Simulation summary

| Crystal | Space group | Case | Method | Result | lab value |
|---|---|---|---|---|---|
| In2Ge3N4 | C2/m | - | r2SCAN | magnetization M 0.00 μ_B/atom | - |
| HfGe₂N₄ | C2/m, monoclinic | - | r2SCAN | average volume per atom 12.2 Å³ per atom | - |
| OsNiO₄ | I4₁md, tetragonal | - | r2SCAN+U | compression modulus 193 GPa | - |
| K3SmSb2 | Ibam | - | r2SCAN+rVV10 | ρ 3.35 g/cm3; decomposition energy (negative if stable) 53 meV atom⁻¹ | - |
| AlMnCo₂ | P4/mmm, tetragonal | - | r2SCAN | largest local moment 3.17 Bohr magnetons; saturation magnetisation μ_0M_s 0.00 T; absolute DOS spin polarization at EF 0.00 %; FM stabilisation energy against the most favourable competing order -24 meV per magnetic atom | AlMnCo2 (Fm-3m): saturation magnetisation = 0.988 T (bulk) |
| KSbTeSe | P2₁/m, monoclinic | (001) surface plane | r2SCAN+rVV10 | specific surface energy 0.18 J/m2 | - |
| KBa4Bi3O | I4/mcm | - | a fit to the RPA's screening (on r2SCAN's bands) | inverse screening length μ 1.12 Å⁻¹ | - |
| bismuth orthoniobate (BiNbO₄) | Cmc2₁, orthorhombic | - | SCAN | enthalpy of formation -2.20 eV/atom | - |
| Al₄HfGeSb | Pm, monoclinic | - | r2SCAN | ρ 5.20 g/cm3; decomposition energy (negative if stable) 305 meV atom⁻¹; cohesive energy of the solid 3.90 eV/atom; electronic density of states at the Fermi level N(EF) 0.36 per eV per atom | - |
| Fe₂CuTlSe₂S₂ | I-4m2, tetragonal | - | r2SCAN | calculated bandgap 0.41 eV | - |
| cubic Ti₃Sb | - | - | r2SCAN | ρ 6.17 g/cm3; cohesive energy of the solid 4.59 eV/atom; electronic density of states at the Fermi level N(EF) 0.636 per eV per atom | - |
| Ni2CrOsO6 | R-3 | transition: Curie | HSE06 fit to orders, Monte Carlo | Curie temperature TC from exchange parameters fitted to HSE06 energies of magnetic configurations 321 K | - |
| Mo₂InN₃ | P-6m2, hexagonal | - | PET-MAD, harmonic, on a structure that the potential relaxed and DFT didn't | minimum optical mode frequency at Γ from a machine-learning force field (MLFF, imaginary modes negative) 52 1/cm; maximum phonon frequency at Γ from a machine-learned interatomic potential (no NAC) 725 1/cm; lowest cell-doubling zone-boundary phonon frequency (MLIP, imaginary modes shown as negative) 41 1/cm; frequency of the most unstable phonon mode with a machine-learned interatomic potential (negative, or 0 if all modes are stable) 0 1/cm; highest phonon frequency from a machine-learned interatomic potential 736 1/cm; mean phonon frequency ⟨ω⟩ (MLIP) 365 1/cm | - |
| AlGaCuPN₄ | I-4, tetragonal | - | r2SCAN | ρ 5.06 g/cm3; decomposition energy (negative if stable) 48 meV atom⁻¹; cohesive energy of the solid 4.81 eV/atom | - |
| Mn₂Cu₄CaO₈ | I4/mmm, tetragonal | - | r2SCAN+U | stabilisation energy of the lowest-energy order found (collinear or non-collinear) with respect to the candidate's own magnetic order 0.0 meV per magnetic atom; energy lowering due to spin noncollinearity with the structure frozen 0.0 meV per magnetic atom; E(lowest collinear) − E(noncollinear) 0.0 meV per magnetic atom; stabilisation energy of non-coplanar magnetic order with respect to the lowest-energy planar or collinear order 0.0 meV per magnetic atom; ΔE = E(FM) − E(lowest order, noncollinear included) 78 meV per magnetic atom; μ₀M (noncollinearity allowed) 0.23 T | - |
| Mn₄SrRb₂P₄ | Amm2, orthorhombic | - | r2SCAN+rVV10 | magnetization M 0.00 μ_B/atom | - |
| SnPd₄H₂ | C2, monoclinic | - | r2SCAN+DMFT at 600 K with a fixed double counting | spectral weight on magnetic ions normalised to the total at the poorer edge of the DMFT energy gap, assigned 0 if there is no gap or a broad band sets it 0.00 % | - |
| Mg3SnP2Se2 | P3m1 | - | r2SCAN+rVV10 | calculated direct band gap 0.18 eV | - |
| Mn₆N | C2/m, monoclinic | - | r2SCAN | magnetization M 0.00 μ_B/atom | - |
| Cu₅Si₂S | R-3m, rhombohedral | - | r2SCAN | enthalpy of formation -0.07 eV/atom | - |
| Cu2SnTaTe5 | P-1 | - | r2SCAN+rVV10 | enthalpy of formation -0.24 eV/atom | - |
| Ir₂SiO₆ | Pnma, orthorhombic | spin-paired calculation | r2SCAN | ρ 9.80 g/cm3; cohesive energy of the solid 5.40 eV/atom; electronic density of states at the Fermi level N(EF) 0.051 per eV per atom | - |
| ZnInTe | Cm | - | r2SCAN+rVV10 | average volume per atom 28.4 Å³ per atom | - |
| Ir₃Mn₄Ge | Pmmm, orthorhombic | (111) surface plane | r2SCAN | specific surface energy 1.90 J/m2 | - |
| silicon(IV) oxide (SiO₂) | I-42d, tetragonal | (110) surface plane | r2SCAN | valence band maximum below the vacuum level 6.88 eV | SiO2 (amorphous): ionisation energy = 9.4 eV |
| Mn₃BaS₄ | P2₁/m, monoclinic | - | r2SCAN | magnetization M 0.00 μ_B/atom | - |
| SnHgSr | P6₃mc, hexagonal | (10-13) surface plane | r2SCAN+rVV10 | specific surface energy 0.83 J/m2 | - |
| LuVBi2 | C2/m | - | r2SCAN+rVV10 | enthalpy of formation -0.43 eV/atom | - |
| VTiSr₂N₄ | P4/nmm, tetragonal | - | r2SCAN | compression modulus 130 GPa | - |
| ZrScS₂ | R-3m, rhombohedral | - | r2SCAN+rVV10 | compression modulus 127 GPa | - |
| In₄YN₅ | P3m1, trigonal | - | r2SCAN | ρ 6.64 g/cm3; decomposition energy (negative if stable) 25 meV atom⁻¹; cohesive energy of the solid 4.21 eV/atom; electronic density of states at the Fermi level N(EF) 0.09 per eV per atom | - |
| Ir₃Ni₂Th | P6/mmm, hexagonal | compare: mixture | LDA against the same mixture relaxed again | LDA energy relative to the mixture of competing phases -25 meV atom⁻¹ | - |